Computed values

We ran r2SCAN+rVV10 on a surface Ti atom (bonded to 8 Si, and to F of the adsorbate; 2.1 Å below the adsorbate-free surface's top heavy atom) beside intact adsorbed MoF6 on bare (001) surface of C54-TiSi₂ (at a coverage of 0.64/nm²) (remark: the thin slab distorts; the surface is metastable, as it has a lower form; partly dissociated, with a bond stretched by over 18%; at best metastable, as a reacted form is lower; a bond of the surface opens) and found that its minimum Ti–Si bond length is 2.60 angstrom, its longest Ti–Si bond is 2.81 angstrom and its interatomic distance of the Ti-F bond (substrate to adsorbate) is 2.09 angstrom.